First-principles data

When the Sc-Pd-In compound Sc3Pd2In3 in P-62m, #189 is calculated with PBEsol+DMFT, the largest local d moment surviving at long times in the paramagnet is 0.000 μ_B and the maximum equal-time d-shell moment is 0.750 μ_B. We ran PBEsol on Rh8PbGe5Si2 in P1 (middle pair) and found that its density of electronic states g(E) within roughly 0.4 eV on either side of the Fermi level is 0.435 states/eV per atom. When a sheet of Y2GeCl2 is calculated with vdW-DF3-opt1, the EA is 4.36 eV. When Ta2V2C3 in P-1 is calculated with HSE06, the density of electronic states g(E) within roughly 0.4 eV on either side of the Fermi level is 0.363 states/eV per atom. We ran mBEEF on the (10-10) surface plane of ScOsGe (scandium osmium germanide) in P-62m, #189 (6.0 Å film) (remark: doubtful: it includes the strain energy of another functional's geometry) and found that its surface energy is 2.28 J/m². We ran MACE-MPA-0 (machine-learned potential) on antiperovskite Ba3SnO in Pm-3m, #221 and found that its G_Hill is 24.14 GPa, its E_Hill is 60.40 GPa, its elastic modulus C11 is 73.85 GPa, its elastic modulus C12 is 23.67 GPa, its elastic modulus C44 is 23.53 GPa and its VRH Poisson's ratio is 0.251. When MnAl in Pm-3m is calculated with HSE06, the density of electronic states g(E) within roughly 0.4 eV on either side of the Fermi level is 0.331 states/eV per atom, the spin polarisation near the Fermi level is -55.63 % and the largest single-site spin moment (m_max) is 3.915 μ_B. When MnAl (τ, P4/mmm) is measured, the ordered moment is 1.94 μB (for Mn). We ran PBEsol on a neutral H interstitial in Pu2O2S in P-3m1 (30-atom cell) and found that its total magnetic moment per cell is 59 μ_B and its largest single-site spin moment (m_max) is 4.189 μ_B. When Au substituting for Co in cubic Laves phase TiCo2 (1 in 16) is calculated with r2SCAN (remark: doubtful), the total magnetic moment per cell is 13.3 μ_B. When Ni substituting for Ge in scheelite-type ZrGeO4 (1 in 4) is calculated with M05 (remark: doubtful: the run may have ended in a false, metastable or unconverged electronic or spin state), the computed largest spacing between adjacent energy levels near the Fermi level is 3.175 eV, the total magnetic moment per cell is 2 μ_B and the largest single-site spin moment (m_max) is 1.576 μ_B. We ran r2SCAN+D3(BJ) on Al2Se3 (aluminum selenide) in Cmc21, #36 and found that its conduction-band effective mass is 0.52 m₀. When ordered Si0.75Ge0.25C in Amm2, #38 is calculated with r2SCAN, the bulk modulus is 203 GPa.